Calculated properties

Compound; Case; Functional; Remark; Thermodynamic threshold energy at 0 K [eV]
gas-phase dissociative attachment (e + TeH(SiH3) → SiH3 + TeH⁻); -; CCSD(T)//ωB97X-D3(BJ); not checked against measurements; 0.59
gas-phase dissociative ionization e⁻ + RhCp(CO)(PMe3) → Rh(CO)(PMe3)⁺ + Cp + 2 e⁻; -; r²SCAN-D4//ωB97X-D3(BJ); not checked against measurements; 9.79
reaction W(OH)2(g) + e⁻ → W(OH)⁺(g) + OH(g) + 2e⁻; -; r²SCAN-D4//ωB97X-D3(BJ); "not checked against measurements; a ground state's spin is unsure"; 12.35
appearance of Br⁺ from gaseous WOBr under electron impact (co-products: WO + 2 e⁻); -; B2GP-PLYP-D3(BJ)//ωB97X-D3(BJ); "not checked against measurements; a ground state's spin is unsure"; 15.55
reaction GeCl3(NiPr2)(g) + e⁻ → GeCl2(NiPr2)(g) + Cl⁻(g); -; PBE0-D3(BJ)//ωB97X-D3(BJ); not checked against measurements; 0.18
gas-phase dissociative ionization e⁻ + GeCl2(PMe3) → GeCl2 + PMe3⁺ + 2 e⁻; -; r²SCAN-D4//ωB97X-D3(BJ); not checked against measurements; 8.73
the gas-phase dissociative ionization e⁻ + C5F12 → n-C4F9 + CF3⁺ + 2 e⁻; parent molecule: perfluoropentane; PBE0-D3(BJ)//ωB97X-D3(BJ); -; 12.67
gas-phase dissociative ionization e⁻ + GeMe3(NEtMe) → GeMe3 + NEtMe⁺ (rearranged) + 2 e⁻; -; r²SCAN-D4//ωB97X-D3(BJ); not checked against measurements; 8.26
the gas-phase ion-pair formation e⁻ + Ir(PF3)4 → Ir(PF3)3⁺ + PF3⁻ + e⁻; -; PBE0-D3(BJ)//ωB97X-D3(BJ); not checked against measurements; 9.56
appearance of Cl⁺ from gaseous BCl2(NSi2H6) under electron impact (co-products: BCl(NSi2H6) + 2 e⁻); -; ωB97M-V//ωB97X-D3(BJ); not checked against measurements; 18.21
the gas-phase dissociative electron attachment e⁻ + GeMe2Cl2 → GeMeCl2 + CH3⁻; -; PBE0-D3(BJ)//ωB97X-D3(BJ); not checked against measurements; 3.35
dissociative electron capture by gaseous RuO2H2 to give Ru(O)H2⁻ and atomic oxygen; -; ωB97M-V//ωB97X-D3(BJ); "not checked against measurements; unsure, as CCSD(T) disagrees"; 3.32
gas-phase dissociative ionization e⁻ + Ru(Me-amd)(CO) → Ru(Me-amd)⁺ + CO + 2 e⁻; Me-amd: N,N'-dimethylacetamidinato; r²SCAN-D4//ωB97X-D3(BJ); not checked against measurements; 8.65
dissociative electron capture by gaseous GeHFCl to give GeHCl⁻ and atomic fluorine; -; PBE0-D3(BJ)//ωB97X-D3(BJ); not checked against measurements; 2.46
PF3⁻ formation from gaseous Ir(PF3)2 by electron-induced ion-pair dissociation, leaving Ir(PF3)⁺; -; r²SCAN-D4//ωB97X-D3(BJ); "not checked against measurements; includes a large, rough spin-orbit shift"; 10.25
gas-phase ion-pair formation e⁻ + GeMe3(OAc) → GeMe3⁺ + OAc⁻ + e⁻; -; B2GP-PLYP-D3(BJ)//ωB97X-D3(BJ); not checked against measurements; 7.56
gas-phase dissociative electron attachment e⁻ + SiF2(SMe) → SiF2 + SMe⁻; -; r²SCAN-D4//ωB97X-D3(BJ); not checked against measurements; 0.21
gas-phase DEA channel ZnCl2(py) + e⁻ → ZnCl2⁻ + py; py: pyridine; B2GP-PLYP-D3(BJ)//ωB97X-D3(BJ); not checked against measurements; 0.08
gas-phase dissociative ionization e⁻ + La(iPrCp) → La⁺ + iPrCp + 2 e⁻; -; B2GP-PLYP-D3(BJ)//ωB97X-D3(BJ); "not checked against measurements; a ground state's spin is unsure; an atom's spin-orbit lowering may be too small"; 9.83
appearance of Cl⁺ from gaseous WF2Cl2 under electron impact (co-products: WF2Cl + 2 e⁻); -; ωB97M-V//ωB97X-D3(BJ); not checked against measurements; 16.72
gas-phase dipolar dissociation e⁻ + Ir(SiH3)(CO)3 → Ir(CO)3⁻ + SiH3⁺ + e⁻; -; B2GP-PLYP-D3(BJ)//ωB97X-D3(BJ); not checked against measurements; 8.48
appearance of I⁺ from gaseous SiH2I under electron impact (co-products: SiH2 + 2 e⁻); -; CCSD(T)//ωB97X-D3(BJ); not checked against measurements; 12.44
gas-phase dissociative ionization e⁻ + V(O)Me2 → VMe2 + O⁺ + 2 e⁻; -; CCSD(T)//ωB97X-D3(BJ); "not checked against measurements; some of this molecule's thresholds have a large triples correction"; 20.37
reaction CCl3O(g) + e⁻ → CCl3(g) + O⁻(g); parent molecule: trichloromethoxy radical; r²SCAN-D4//ωB97X-D3(BJ); not checked against measurements; 2.28